Computed values

r2SCAN meta-GGA gives TaMo5 in Cmmm an interband contribution to ε2 at 3 eV of 23 and an interband contribution to ε2 at 5 eV of 20. r2SCAN meta-GGA gives CaYMg₂Au₄ intermetallic in P4/mmm, tetragonal an interband contribution to ε2 at 3 eV of 4.2 and an interband contribution to ε2 at 5 eV of 4.9. r2SCAN meta-GGA predicts that Ca2RhGa3 in P63/mmc has an interband contribution to ε2 at 0.5 eV of 58, an interband contribution to ε2 at 0.75 eV of 27, an interband contribution to ε2 at 1 eV of 32, an interband contribution to ε2 at 1.25 eV of 22, an interband contribution to ε2 at 1.5 eV of 17 and an interband contribution to ε2 at 2 eV of 21. r2SCAN meta-GGA gives TaFeNiRh intermetallic in Pmmm, orthorhombic an interband contribution to ε2 at 3 eV of 29 and an interband contribution to ε2 at 5 eV of 9.4.